Computed values

GLLB-SC run on NbTaO5 (Cm) finished: calculated band gap = 4.4 eV
DFT-PBEsol run on Zr2CN (P4/mmm), +2.25% uniaxial strain along [100], other dimensions held finished: lowest optical phonon at the zone centre (negative if imaginary) = 208.1 cm⁻¹
DFT-PBEsol run on SnZr3 (Fm-3m), on the lattice of Ti3Sn finished: density of states within about 0.2 eV of the Fermi level = 0.996 states/eV per atom, mean Fermi velocity = 3.302 10⁵ m/s
DFT (r2SCAN) run on GeSc2Te4 (R3m) finished: calculated band gap = 0.0 eV